Calculated properties

Rb6OBr3 in R-3c by r2SCAN+rVV10 → formation energy relative to the convex hull 12 meV per atom, E_coh 2.76 eV per atom, calculated density 3.29 g/cc
CuFe2(AsO4)2(OH)2 in P-1, triclinic by r2SCAN + spin-orbit coupling → Cu orbital moment for magnetization along [0.51 1 0.04] 0.026 μB, Fe orbital moment for magnetization along [0.51 1 0.04] 0.015 μB, Cu orbital moment for magnetization along [−0.94 0.73 1] 0.033 μB, Fe orbital moment for magnetization along [−0.94 0.73 1] 0.014 μB
MnFe3Al4 in P4/mmm, tetragonal by DFT (r2SCAN) → formation energy relative to the convex hull 13 meV per atom
TlCrBr4 in C2/c, monoclinic by r2SCAN + spin-orbit coupling → magneto-crystalline anisotropy energy density K_MCA 0.10 MJ/m³, magnetic anisotropy energy (MAE) 0.12 meV per magnetic atom
NH4(H2O2)F in Pnma, orthorhombic by r2SCAN+rVV10 shifted to the HSE06 gap → optical absorption edge at 10 μm⁻¹ (direct transitions only) 9.73 eV
PdAg2Au in P4/mmm, tetragonal, 197Au Mössbauer resonance by DFT (r2SCAN) → Mössbauer quadrupole splitting of gold 0.94 mm/s, main component V_zz of the EFG tensor at Au 8.84 ×10²¹ V/m², electric field gradient asymmetry η at the gold nucleus 0.00
TaFeNi in Imma, orthorhombic by r2SCAN + spin-orbit coupling → Ta orbital moment for magnetization along [0 1 0.15] -0.008 μB, Fe orbital moment for magnetization along [0 1 0.15] 0.052 μB, Ni orbital moment for magnetization along [0 1 0.15] 0.034 μB, Ta orbital moment for magnetization along [0 −0.31 1] 0.001 μB, Fe orbital moment for magnetization along [0 −0.31 1] 0.066 μB, Ni orbital moment for magnetization along [0 −0.31 1] 0.035 μB
RbNd2CuS4 in Cmcm, orthorhombic by DFT (r2SCAN) → hole-polaron mass m_pol 1.9 m0
Mg4MnTe4Se in I-4, tetragonal by r2SCAN+rVV10 → u_rms of Mg along c at 298 K 0.138 angstrom, rms displacement of Mg perpendicular to c at 298 K 0.138 angstrom, u_rms of Mn along c at 298 K 0.140 angstrom, rms displacement of Mn perpendicular to c at 298 K 0.137 angstrom, u_rms of Te along c at 298 K 0.128 angstrom, rms displacement of Te perpendicular to c at 298 K 0.128 angstrom
Y3Mg2Ir2PtZn in Amm2, orthorhombic by DFT (r2SCAN) → main component V_zz of the EFG tensor at Ir 17.9 ×10²¹ V/m², electric field gradient asymmetry η at the iridium nucleus 0.50
Fe2Ir in C2/m, monoclinic by DFT (r2SCAN) → main component V_zz of the EFG tensor at Ir 1.78 ×10²¹ V/m², electric field gradient asymmetry η at the iridium nucleus 0.74, Ir NQCC (absolute value) 35.1 MHz, highest NQR transition frequency for Ir 19.1 MHz
ScCo2As2 in P4/nmm by r2SCAN + spin-orbit coupling → orbital moment of Sc for a-axis magnetisation -0.005 μB
monoclinic Li2Mn(SO4)2, temperature: 300 K by r2SCAN+U → median τ of heat-carrying phonons 4.7 ps
CsNbB2O6 in Pmn21, orthorhombic, Ba-on-Cs substitution by r2SCAN with HSE06 band edges (remark: further charges may be stable) → charge-state transition level (+/0) under the CBM 0.74 eV
PtS2 in R-3m, rhombohedral, interstitial Pt by hybrid DFT (HSE06) (remark: further charges may be stable) → charge-state transition level (2+/+) referenced to the VBM 0.98 eV, charge-state transition level (2+/+) under the CBM 1.10 eV, charge-state transition level (+/0) referenced to the VBM 1.31 eV, charge-state transition level (+/0) under the CBM 0.76 eV
GeAs2O4 in P21/c, monoclinic, Al-on-Ge substitution, growth conditions giving the lowest defect formation energy by r2SCAN with HSE06 band edges → formation energy at the VBM for charge state +1 -0.36 eV